Calculated properties

With PBEsol, we obtain for rhombohedral GeMg$_2$O$_6$Ti (R3) (remark: doubtful: it includes the strain energy of another functional's geometry) a mixing enthalpy with respect to R$\bar{3}$ MgGeO$_3$ and R$\bar{3}$ MgTiO$_3$ of 25.27 meV per atom.

Calculations on a sheet of alpha-GeSe (Pnma) (2 layers) with rev-vdW-DF2 yield a cleavage energy of 0.48 J/m^2.

With r²SCAN, we obtain for a neutral Mg vacancy in MgCu2 (Fd-3m) (24-atom cell) a DOS near E$_F$ (about ±0.4 eV) of 0.344 states/eV per atom.

Calculations on trigonal C$_4$Cs$_2$CuIrRb$_2$ (P3m1) with MACE-MPA-0 (machine-learned potential) yield a G$_{Hill}$ of 14.35 GPa, a VRH Young's modulus of 37.19 GPa, a maximum zone-centre phonon frequency ω$_{max}$ of the modelled cell of 1709 cm-1 and a mixing enthalpy with respect to P$\bar{3}$m1 Rb$_4$IrCuC$_4$ and P$\bar{3}$m1 Cs$_4$IrCuC$_4$ of 0.367 meV per atom.

Calculations on MoSeTe (P63mc) with HSE06 yield a theoretical energy band gap of 0.97 eV.

With HSE06, we obtain for a neutral tellurium-on-antimony antisite defect (TeSb) in a sheet of diantimony tritelluride (Sb$_2$Te$_3$) (cell size N$_{atoms}$ = 35) a theoretical largest energy gap near the Fermi level of 0.628 eV, a theoretical HOMO-LUMO gap of 0.000 eV, a M$_{tot}$ per cell of 1 Bohr magnetons and a max. atomic spin moment m$_s$ of 0.111 Bohr magnetons.

Calculations on an orthorhombic Mo$_3$Ta$_2$(010) slab (Fmmm) (6.9 Å thick film) with r²SCAN yield an electron work function of 4.81 eV.

Calculations on Mg substituting for Al in In2Ga3AlAs6 (P3m1) (1 in 4) with PBE yield a ΔE$_{sub}$ of 0.49 eV.

With PBEsol, we obtain for orthorhombic F$_3$LiMg (Cmcm) a calculated density of 3.003 g cm⁻³, a mean nearest-neighbour distance of 1.973 angstrom, a lattice constant a of 2.887 angstrom, a b-axis lattice constant of 9.346 angstrom, a c-axis length of 7.232 angstrom and a Li–neighbour distance averaged over the 8 closest atoms of 2.268 angstrom.

With PBEsol, we obtain for trigonal K$_2$S$_6$Sb$_2$Zr (P$\bar{3}$) a lattice constant a of 6.770 angstrom and a c-axis length of 7.339 angstrom.

Calculations on the (11-20) surface of Sc2Ni2SnTe (R3m) (8.6 Å film) with LDA yield an E$_{vac}$ − E$_{CBM}$ of 3.98 eV.

Calculations on a neutral vanadium-on-tungsten antisite defect (site 2 of 2) in orthorhombic NbS$_8$VW$_2$ (Pmm2) (24 atoms per supercell, pure elements as reference) with PBE (remark: doubtful: it includes the strain energy of another functional's geometry) yield a ΔE$_f$ of -0.14 eV.